Formula, Symmetry, Method, Net magnetic moment [μB per atom]
orthorhombic lanthanum osmium arsenide (LaOsAs2), "Pmma, orthorhombic", DFT-r2SCAN, 0.00